First-principles data

HISS gives the aluminum–platinum complex (Al_Si–Pt_Si) in c-Si (M_tot = 1 μ_B at q = 0, M_tot = 0 μ_B at q = -1) (remark: the spin is unsure; this method missed its lab check) a transition level ε(0/-) measured from the VBM of 0.77 eV and a transition level ε(0/-) measured down from the CBM of 0.65 eV.
r²SCAN gives anatase TiO2 (I41/amd) doped with H on 3.12% of the O sites (1.8×10²¹ cm⁻³) (periodic dopants in the neutral charge state, lattice vectors of the r2SCAN-relaxed undoped host, spin-orbit effects omitted) (remark: the same calculation in HSE06 missed its lab check) an electron optical mass parallel to c for the rigid-band host at equal carrier concentration of 13.7 m₀ and a m_opt,⊥c (undoped host, RBA, matched electron concentration) of 0.760 m₀.
HSE predicts that substitutional erbium on the gallium site (Er_Ga) in Ga3AlP4 [No. 215] (alloy with ordered site occupancies) has an only stable charge state of 0.00 e.
PBEsol on r²SCAN geometries gives P_i in amorphous Zr41Si11N48 (initial guess: largest voids, structure relaxed, mean across sites) (remark: the same calculation in r2SCAN missed its lab check; a learned potential made the glass; single hops understate the barrier to diffusion) a lowest single-hop migration barrier of 0.90 eV and a solution energy at the transition state of the lowest-barrier hop (bulk P reference) of 0.47 eV.
ωB97M-V//ωB97X-D3(BJ) gives the gas-phase dissociative electron attachment e⁻ + YCl2(NEt2) → YCl(NEt2)⁻ (rearranged) + Cl (remark: not checked against measurements) a 0 K thermochemical threshold energy of 4.45 eV.
r²SCAN ΔSCF on r²SCAN+rVV10 geometries gives a C atom (bonded to H and 2 C, and to Al and Ru of the surface; one of 2 alike) of intact adsorbed RuCp2 on clean RuAl(110) (areal coverage of 1.00 per square nanometer) (remark: not checked against measurements; partly dissociated, with a bond stretched by over 18%; at best metastable, as a reacted form is lower) an E_B(C 1s) + Φ(adsorbate-free surface) − E_B(C 1s, C bonded to H, 2 C and Ru in RuCp2 gas) of -0.94 eV, an initial-state part of the C 1s shift (relative to C bonded to H, 2 C and Ru in gaseous RuCp2, after adding the adsorbate-free surface's work function) of 1.63 eV and a final-state (screening) part of the C 1s shift (relative to C bonded to H, 2 C and Ru in gaseous RuCp2, after adding the adsorbate-free surface's work function) of -2.57 eV.
transition-state theory on r²SCAN+rVV10 gives the reaction Si-O + H2 → Si-H + H-O of one molecule with one Si-O bond in a-La2Si2O7 (one scissile bond (1.59 Å, chosen for a low TS), attacked Si center bound to 4 O, leaving-group O to 1 Si and 2 La at 94° and 114° to the scissile bond) (remark: not checked against measurements; a learned potential made the glass; other bonds change too; may be several orders of magnitude too high; the search is unsure in glasses with a metal; the attacked bond doesn't fully break; no tunnelling or back reaction) a log10 of the first-order rate constant in s⁻¹ at 25 °C for a molecule adjacent to the bond of -10.2 and a log10 of the rate in s⁻¹, normalized per bond, at the equilibrium gas loading for 1 bar and 25 °C of -15.5.
GGA-PBEsol gives a kink in the step along [011] on the (100) surface of Al [Fm-3m] (unreconstructed, from the vicinal (11 -2 1) surface with kinks 8.5 Å apart and terraces 10.4 Å wide, mean over the Al atoms with 10 neighbours within 3.41 Å) an outward displacement from the bulk position normal to the vicinal surface of 0.08 Å and an average change from bulk in the lengths of bonds to neighboring atoms of 0.3 %.
B3LYP-D4/C-PCM with no outer waters gives aqueous [Ce(NO3)(OH)(H2O)6]²⁺ (distorted capped square antiprismatic, singlet, ligand bound by 2 O; ligand, in any protonation state: nitrate) a highest harmonic frequency of 3828 cm^-1.
HSE06//r²SCAN+rVV10 gives the removal of one surface atom as CBr(g) on diamond(100)-(2×1), with one H on each dimer atom, after replacing 4.0 H per nm² by Br (lateral cell area of 1.01 nm²) (remark: not checked against measurements; an upper bound) an energy of removal at the most favourable site found, using surface ligands where any are needed of 9.55 eV.
dielectric-dependent r²SCAN hybrid on r²SCAN geometries gives Si_P substitutional defect at a 30° Shockley partial with Ga core in GaP [No. 216] (Burgers vector 1/6⟨112⟩, line along ⟨110⟩, glide plane (111), core structure: glide set, with its core atoms paired along the line, one defect per 15.4 Å of line) (remark: the same calculation in r2SCAN missed its lab check in Si; includes the potential of a charged line, which depends on the cell) an E_b to the dislocation (q = -1, E_b > 0 attractive) of 0.14 eV.
r²SCAN predicts that an O atom (bonded to 2 In and 1 Ga; 3.76 Å from the defect) at interstitial H (charge -1; as H on metal; nearest metals In at 1.9 Å, In at 1.9 Å, Ga at 2.3 Å, In at 3.2 Å and Ga at 3.3 Å) in non-crystalline In-Ga oxide of metal composition In:Ga = 2:1 (remark: such values missed their lab check; a learned potential made the glass; usually not the lowest form at this charge) has a nuclear quadrupole coupling constant C_Q of ¹⁷O of 4.26 MHz and a quadrupolar asymmetry parameter η_Q of 0.34.
harmonic transition-state theory on optB88-vdW//rev-vdW-DF2 gives the dissociation of adsorbed HCOOH to adsorbed HCO and OH on the Ru(10-15) surface with C2H5 preadsorbed at a coverage of 5.9 nm⁻² (simulation cell of 1.35 nm² in the surface plane) (remark: the same calculation in rev-vdW-DF2 missed its lab check on clean surfaces' barriers; the layer has a lower arrangement that the search missed; the barrier may be too high, as the path starts above the reactants' lowest state; the layer rearranges into a higher form than its reference, and a lower one may exist; the search may have missed a lower arrangement of the layer; any barrier to entering the layer is left out) a log₁₀ of the reaction probability per gas-surface collision at 300 °C, without blocking by the layer of -5.7.
RPBE gives diffusive transport of gallium along the Σ3[1-10](111) symmetric tilt GB in copper (fcc) (remark: the same calculation in r2SCAN missed its lab check) an E_m of the substitutional Ga–Cu vacancy pair along [1-10] of 0.69 eV and an E_m of the substitutional Ga–Cu vacancy pair along [11-2] of 0.69 eV.
binary-encounter-Bethe (BEB) theory on G0W0 levels//ωB97X-D3(BJ) gives gaseous GaCl2(NiPr2) (name: dichloro(diisopropylamido)gallium) (remark: not checked against measurements) a ⟨σ_ion v⟩ for Maxwellian electrons at kT_e = 2 eV of 5.7e-16 m³/s, a ⟨σ_ion v⟩ for Maxwellian electrons at kT_e = 3 eV of 5.1e-15 m³/s, a ⟨σ_ion v⟩ for Maxwellian electrons at kT_e = 5 eV of 3.6e-14 m³/s and a ⟨σ_ion v⟩ for Maxwellian electrons at kT_e = 10 eV of 1.9e-13 m³/s.
r²SCAN gives an O vacancy with added F near the interface of Al-doped HfO2/SiO2 on Si(001) (0.5 Å into the amorphous SiO2 from interface 2, the first interface of SiO2 with HfO2) (remark: one site in one model; includes a wider rearrangement of the stack; not checked against measurements) a binding energy of F relative to a free F atom (positive if bound), charge state +1 before and after binding of 7.79 eV and a binding energy E_b with respect to a free F atom (E_F at the Si VBM, E_b > 0 if bound) of 5.60 eV.
rev-vdW-DF2//r²SCAN+rVV10 predicts that the reaction Sc(Me2amd)* + H(Me2amd)(g) → Sc(Me2amd)2* + H* (on O) (Me2amd = N,N'-dimethylacetamidinate) at a top Sc atom (originally bonded to 5 O) on clean bixbyite Sc2O3(111) (lateral cell area of 1.67 nm²) (remark: not checked against measurements; a state may be metastable) has a reaction energy of the ligand uptake step of -0.23 eV.
ωB97M-V/SMD//B3LYP-D4 gives the oxidative attack of aqueous H2O2, together with HCl, on the Ge–Si bond of the SiGe model cluster GeH(SiH3)(OH)-SiH3 (cluster + 3 explicit waters, 1 mol dm⁻³ etchant as a preassociated complex, competing non-lowest path, multistep oxidation) (remark: this method missed its lab check; ωB97M-V's barriers for Ge and SiGe are far above those from measured etch rates) a Gibbs free energy of activation ΔG‡ at 25 °C for the greatest climb from the reactants or any previously reached minimum of 88.7 kJ/mol.
DD-r²SCAN gives the fluorine–niobium complex (F_O–Nb_Zr) in monoclinic ZrO2 (most stable geometry for each charge state) (remark: the supercell may bias an open shell's anisotropy; not checked against measurements) a lowest principal elastic dipole moment at charge +1 and E_F = E_v (positive sign: defect expands the lattice) of -6.5 eV, a P_2 (principal elastic dipole components ordered P_1 ≤ P_2 ≤ P_3, positive = expansive), q = +1, E_F = E_VBM of -1.5 eV and a maximum eigenvalue of the elastic dipole tensor P_ij for q = +1 and E_F = E_VBM (positive = expansive) of 0.3 eV.
r²SCAN+rVV10 predicts that the reaction O-H* + TiCl4 → O-TiCl3* + HCl (first ligand exchange) on AlN(10-10) surface with one OH bonded to each topmost Al atom and one H to each topmost N atom (periodic cell with a 0.93 nm² cross section) (remark: not checked against measurements; other bonds change too) has an energy of the separated products relative to the separated reactants of -0.80 eV, a reaction energy from isolated reactants to adsorbed products (before desorption) of -1.18 eV and an energy required to desorb the gaseous product of 0.38 eV.
r²SCAN+rVV10//rev-vdW-DF2 gives the reaction Al(CH3)ClF* → AlClF* + CH3* on Al-terminated D0₂₃-ZrAl3(110) (remark: this method puts whole depositions too far uphill) a reaction energy relative to isolated adsorbed species, without coadsorbate interactions of 0.47 eV.
r²SCAN gives an O atom (bonded to 3 Ga and 1 Zn; 2.68 Å from the defect) at interstitial H (charge -1; as H on metal; nearest metals Ga at 1.6 Å, Ga at 2.4 Å, Zn at 3.0 Å, Zn at 3.2 Å and Zn at 3.3 Å) in non-crystalline Ga-Zn oxide of metal composition Ga:Zn = 1:2 (remark: such values missed their lab check; a learned potential made the glass; usually not the lowest form at this charge; includes a lasting rearrangement of the glass) a nuclear quadrupole coupling constant C_Q of ¹⁷O of 3.61 MHz and a quadrupolar asymmetry parameter η_Q of 0.62.
ωB97X-D3(BJ) gives gaseous SiH(CH3)2(OH) a μ_tot of 1.13 D.
r²SCAN gives oxygen vacancy with 2 incorporated hydrogen atoms near the interface of amorphous HfO2 on amorphous SiO2 (at a depth of 0.8 Å in amorphous SiO2 from interface 1) (remark: one site in one model; not checked against measurements) a ΔE_pass relative to H2 molecules, E_F at mid-gap of a-HfO2 (negative = exothermic) of 0.40 eV.